{"formula": "the gas-phase dissociative ionization e⁻ + RhH(OAc)2 → RhH(OAc) + OAc⁺ (rearranged) + 2 e⁻", "xc": "r2SCAN-D4//ωB97X-D3(BJ)", "remark": "not checked against measurements", "thermochemical threshold energy at 0 K [eV]": 12.10}